crystal; space group; functional; result
tetragonal KBr2F11; I4/mcm, no. 140; r2SCAN meta-GGA; "mean Bader atomic volume of potassium 19.5 Å3; mean Bader atomic volume of bromine 9.3 Å3; mean Bader atomic volume of fluorine 16.0 Å3"
Sc2PdGe; P21/m; r2SCAN meta-GGA; "mean Bader atomic volume of scandium 11.6 Å3; mean Bader atomic volume of palladium 26.5 Å3; mean Bader atomic volume of germanium 26.8 Å3"
MgFeB14; Imma; r2SCAN meta-GGA; "mean Bader atomic volume of magnesium 5.7 Å3; mean Bader atomic volume of iron 8.5 Å3; mean Bader atomic volume of boron 7.8 Å3"
tetragonal Tl2VCl5F; I4mm, no. 107; r2SCAN+U+rVV10; "mean Bader atomic volume of thallium 29.1 Å3; mean Bader atomic volume of vanadium 7.9 Å3; mean Bader atomic volume of chlorine 27.0 Å3; mean Bader atomic volume of fluorine 16.4 Å3"
orthorhombic ErNiGe3; Cmmm, no. 65; r2SCAN meta-GGA; "mean Bader atomic volume of erbium 15.9 Å3; mean Bader atomic volume of nickel 13.9 Å3; mean Bader atomic volume of germanium 19.3 Å3"
CuInHfS3; P21/m; r2SCAN meta-GGA; "mean Bader atomic volume of copper 12.1 Å3; mean Bader atomic volume of indium 28.0 Å3; mean Bader atomic volume of hafnium 12.2 Å3; mean Bader atomic volume of sulfur 26.2 Å3"
hexagonal ordered AgGa0.5Al1.5; P6_3/mmc, no. 194; r2SCAN meta-GGA; "mean Bader atomic volume of silver 20.4 Å3; mean Bader atomic volume of gallium 20.1 Å3; mean Bader atomic volume of aluminum 12.7 Å3"
trigonal Sc3NS2; P-3m1, no. 164; r2SCAN meta-GGA; "mean Bader atomic volume of scandium 10.1 Å3; mean Bader atomic volume of nitrogen 15.9 Å3; mean Bader atomic volume of sulfur 23.1 Å3"
α-K2AgF4; -; r2SCAN meta-GGA; "mean Bader atomic volume of potassium 19.9 Å3; mean Bader atomic volume of silver 14.2 Å3; mean Bader atomic volume of fluorine 16.3 Å3"
Pd3Zn4; R-3m; r2SCAN meta-GGA; "mean Bader atomic volume of palladium 17.7 Å3; mean Bader atomic volume of zinc 13.2 Å3"
orthorhombic Cs2O2; Immm, no. 71; r2SCAN+rVV10; "mean Bader atomic volume of cesium 34.6 Å3; mean Bader atomic volume of oxygen 15.5 Å3"
Mg5Au4Zn2; C2/m; r2SCAN meta-GGA; "mean Bader atomic volume of magnesium 6.2 Å3; mean Bader atomic volume of gold 31.2 Å3; mean Bader atomic volume of zinc 17.9 Å3"
triclinic GaAl2B28; P1, no. 1; r2SCAN meta-GGA; "mean Bader atomic volume of gallium 12.9 Å3; mean Bader atomic volume of aluminum 4.2 Å3; mean Bader atomic volume of boron 8.0 Å3"
C20H22O4; C2; r2SCAN+rVV10; "mean Bader atomic volume of carbon 9.1 Å3; mean Bader atomic volume of hydrogen 6.7 Å3; mean Bader atomic volume of oxygen 17.6 Å3"
tetragonal La4PdGe2; I-42d, no. 122; r2SCAN meta-GGA; "mean Bader atomic volume of lanthanum 25.0 Å3; mean Bader atomic volume of palladium 33.6 Å3; mean Bader atomic volume of germanium 34.5 Å3"
cubic ScCuAgGa; F-43m, no. 216; r2SCAN meta-GGA; "mean Bader atomic volume of scandium 10.8 Å3; mean Bader atomic volume of copper 16.4 Å3; mean Bader atomic volume of silver 19.9 Å3; mean Bader atomic volume of gallium 17.1 Å3"
monoclinic Cs4RuO5; C2, no. 5; r2SCAN meta-GGA; "mean Bader atomic volume of cesium 35.1 Å3; mean Bader atomic volume of ruthenium 11.2 Å3; mean Bader atomic volume of oxygen 16.6 Å3"
rhombohedral SrCa2Pd6Pt3; R-3m, no. 166; r2SCAN meta-GGA; "mean Bader atomic volume of strontium 17.3 Å3; mean Bader atomic volume of calcium 13.3 Å3; mean Bader atomic volume of palladium 19.3 Å3; mean Bader atomic volume of platinum 21.2 Å3"
orthorhombic Ba3Sb2F; Cmcm, no. 63; r2SCAN+rVV10; "mean Bader atomic volume of barium 28.8 Å3; mean Bader atomic volume of antimony 51.7 Å3; mean Bader atomic volume of fluorine 16.2 Å3"
hexagonal BaMgCu; P-62m, no. 189; r2SCAN meta-GGA; "mean Bader atomic volume of barium 30.5 Å3; mean Bader atomic volume of magnesium 17.7 Å3; mean Bader atomic volume of copper 37.7 Å3"
cubic Rb2UPuO6; Fm-3m, no. 225; r2SCAN+U; "mean Bader atomic volume of rubidium 22.3 Å3; mean Bader atomic volume of uranium 14.1 Å3; mean Bader atomic volume of plutonium 16.2 Å3; mean Bader atomic volume of oxygen 14.7 Å3"
Ca3Mg7Sn4; C2/m; r2SCAN meta-GGA; "mean Bader atomic volume of calcium 16.3 Å3; mean Bader atomic volume of magnesium 12.3 Å3; mean Bader atomic volume of tin 56.5 Å3"
LaOS; I4/mmm; r2SCAN meta-GGA; "mean Bader atomic volume of lanthanum 20.1 Å3; mean Bader atomic volume of oxygen 13.0 Å3; mean Bader atomic volume of sulfur 28.7 Å3"
tetragonal Sr2MgZn4Si3; P-4m2, no. 115; r2SCAN meta-GGA; "mean Bader atomic volume of strontium 18.5 Å3; mean Bader atomic volume of magnesium 7.3 Å3; mean Bader atomic volume of zinc 19.5 Å3; mean Bader atomic volume of silicon 25.0 Å3"
monoclinic Rb2MoO4; -; r2SCAN meta-GGA; "mean Bader atomic volume of rubidium 26.1 Å3; mean Bader atomic volume of molybdenum 11.6 Å3; mean Bader atomic volume of oxygen 19.3 Å3"
trigonal HgGeTeO6; P312, no. 149; r2SCAN meta-GGA; "mean Bader atomic volume of mercury 18.0 Å3; mean Bader atomic volume of germanium 6.1 Å3; mean Bader atomic volume of tellurium 8.6 Å3; mean Bader atomic volume of oxygen 13.1 Å3"
tetragonal MgCdZn2S4; I-42m, no. 121; r2SCAN meta-GGA; "mean Bader atomic volume of magnesium 6.3 Å3; mean Bader atomic volume of cadmium 20.1 Å3; mean Bader atomic volume of zinc 13.5 Å3; mean Bader atomic volume of sulfur 30.0 Å3"
monoclinic ordered Hf0.75Zr0.25Si; Pm, no. 6; r2SCAN meta-GGA; "mean Bader atomic volume of hafnium 14.7 Å3; mean Bader atomic volume of zirconium 14.5 Å3; mean Bader atomic volume of silicon 19.6 Å3"
tetragonal Mg4Pd5Sn; P4/mmm, no. 123; r2SCAN meta-GGA; "mean Bader atomic volume of magnesium 5.6 Å3; mean Bader atomic volume of palladium 24.5 Å3; mean Bader atomic volume of tin 17.7 Å3"
orthorhombic ordered Cs0.75K0.25Pb; Cmcm, no. 63; r2SCAN meta-GGA; "mean Bader atomic volume of cesium 48.4 Å3; mean Bader atomic volume of potassium 25.3 Å3; mean Bader atomic volume of lead 55.3 Å3"
CaRhAl11; C2/m; r2SCAN meta-GGA; "mean Bader atomic volume of calcium 13.9 Å3; mean Bader atomic volume of rhodium 32.2 Å3; mean Bader atomic volume of aluminum 15.8 Å3"
triclinic CuInI3Br; P1, no. 1; r2SCAN+rVV10; "mean Bader atomic volume of copper 16.4 Å3; mean Bader atomic volume of indium 21.3 Å3; mean Bader atomic volume of iodine 45.9 Å3; mean Bader atomic volume of bromine 38.4 Å3"